Computed values

Compound	Space group	System	Theory	Remark	Result
GaIn2P3	Imm2	shear strain of +6.75% between the [010] and [001] directions	PBEsol	-	energy difference ΔE with respect to the unstrained lattice 16.52 meV atom⁻¹; shear stress 3.329 GPa
GeMg4O8Si	P3m1	(0001) biaxial strain, ε_∥ = +3%, ε_⊥ = 0	PBE	-	energy difference ΔE with respect to the unstrained lattice 12.61 meV atom⁻¹; average in-plane stress (σ_xx + σ_yy)/2 (tensile > 0) 6.051 GPa
CSiTaW	C2/m	(001) biaxial strain, ε = +1.2%	MACE-MPA-0 (machine-learned potential)	-	energy difference ΔE with respect to the unstrained lattice 4.834 meV atom⁻¹; average in-plane stress (σ_xx + σ_yy)/2 (tensile > 0) 4.912 GPa
C4Hf2NbTa	C2/m	shear strain of +1.12% between the [010] and [100] directions	MACE-MPA-0 (machine-learned potential)	-	energy difference ΔE with respect to the unstrained lattice 1.029 meV atom⁻¹; shear stress 2.489 GPa
4H-CSi	-	+0.5% [0001] uniaxial strain	r2SCAN	-	energy difference ΔE with respect to the unstrained lattice 0.439 meV atom⁻¹; tension-positive uniaxial stress 2.824 GPa
P	-	two-dimensional structure, +0.8% uniaxial strain along the shortest lattice vector	PBEsol	-	energy difference ΔE with respect to the unstrained lattice 0.594 meV atom⁻¹; 2D uniaxial stress σ (positive in tension) 0.647 N/m
AuSb2Sn2	Aea2	(001) biaxial strain, ε = +2%	SevenNet-0 (machine-learned potential)	-	energy difference ΔE with respect to the unstrained lattice 2.320 meV atom⁻¹; average in-plane stress (σ_xx + σ_yy)/2 (tensile > 0) 0.688 GPa
Y3TiO6	P-62m	+2.25% biaxial strain in the (0001) plane, other dimensions held	r2SCAN	doubtful	energy difference ΔE with respect to the unstrained lattice 11.13 meV atom⁻¹
ordered Ga0.2Al0.8As	R3m	(11-20) biaxial strain, ε = +1%	GFN1-xTB (tight binding)	-	energy difference ΔE with respect to the unstrained lattice 1.621 meV atom⁻¹; average in-plane stress (σ_xx + σ_yy)/2 (tensile > 0) 1.168 GPa
ordered CaSe0.5Te0.5	R-3m	(10-10) biaxial strain, ε_∥ = -3%, ε_⊥ = 0	PET-OMAD-S (machine-learned potential)	-	energy difference ΔE with respect to the unstrained lattice 17.81 meV atom⁻¹; average in-plane stress (σ_xx + σ_yy)/2 (tensile > 0) -3.655 GPa
MoSn2	P6222	+0.8% biaxial strain in the (0001) plane	PBEsol	-	energy difference ΔE with respect to the unstrained lattice 1.901 meV atom⁻¹; average in-plane stress (σ_xx + σ_yy)/2 (tensile > 0) 1.960 GPa
C2SiW	P3m1	shear strain of +1.12% between the [11-20] and [0001] directions	PET-OMat-S (machine-learned potential)	doubtful	energy difference ΔE with respect to the unstrained lattice 0.226 meV atom⁻¹; shear stress 0.557 GPa
CdHgZn3S5	R3m	-1.6% biaxial strain in the (0001) plane	PET-OMat-S (machine-learned potential)	-	energy difference ΔE with respect to the unstrained lattice 3.908 meV atom⁻¹; average in-plane stress (σ_xx + σ_yy)/2 (tensile > 0) -1.782 GPa
Co7Cu	C2/m	-1% [001] uniaxial strain	MACE-MPA-0 (machine-learned potential)	-	energy difference ΔE with respect to the unstrained lattice 0.524 meV atom⁻¹; tension-positive uniaxial stress -1.493 GPa
rutile-type O2Si	-	shear strain of +3.6% between the [100] and [001] directions	LDA	-	energy difference ΔE with respect to the unstrained lattice 7.865 meV atom⁻¹; shear stress 9.052 GPa
Ge3PtSe3Te	P4/mmm	+2% [110] uniaxial strain	PBEsol	-	energy difference ΔE with respect to the unstrained lattice 1.717 meV atom⁻¹; tension-positive uniaxial stress 1.358 GPa
As6GaIn5	Cm	(001) biaxial strain, ε = +1.2%	PBE	-	energy difference ΔE with respect to the unstrained lattice 2.604 meV atom⁻¹; average in-plane stress (σ_xx + σ_yy)/2 (tensile > 0) 1.223 GPa
O2-LiCoO2	P63mc	-2.25% biaxial strain in the (0001) plane	MACE-MPA-0 (machine-learned potential)	-	energy difference ΔE with respect to the unstrained lattice 11.42 meV atom⁻¹; average in-plane stress (σ_xx + σ_yy)/2 (tensile > 0) -9.798 GPa
CdO	F-43m	-1% biaxial strain in the (110) plane	MACE-MPA-0 (machine-learned potential)	-	energy difference ΔE with respect to the unstrained lattice 1.112 meV atom⁻¹; average in-plane stress (σ_xx + σ_yy)/2 (tensile > 0) -1.025 GPa
Hf2S6V	C2/m	(010) biaxial strain, ε_∥ = +3.6%, ε_⊥ = 0	PBE+D3(BJ)	doubtful	energy difference ΔE with respect to the unstrained lattice 14.49 meV atom⁻¹
WO3	Pm-3m	-1% biaxial strain in the (001) plane	AM05	-	energy difference ΔE with respect to the unstrained lattice 6.585 meV atom⁻¹; average in-plane stress (σ_xx + σ_yy)/2 (tensile > 0) -7.370 GPa
WMoS3Te	P3m1	+3% biaxial strain in the (0001) plane	PET-OMat-S+D3(BJ) (machine-learned potential)	-	energy difference ΔE with respect to the unstrained lattice 24.00 meV atom⁻¹; average in-plane stress (σ_xx + σ_yy)/2 (tensile > 0) 6.553 GPa
SiGe	R3m	-3% biaxial strain in the (11-20) plane, other dimensions held	MACE-MPA-0 (machine-learned potential)	-	energy difference ΔE with respect to the unstrained lattice 25.52 meV atom⁻¹; average in-plane stress (σ_xx + σ_yy)/2 (tensile > 0) -6.756 GPa
Al3As5In3P	P3m1	(0001) biaxial strain, ε = -1.5%	PET-OMAD-S (machine-learned potential)	-	energy difference ΔE with respect to the unstrained lattice 4.564 meV atom⁻¹; average in-plane stress (σ_xx + σ_yy)/2 (tensile > 0) -1.986 GPa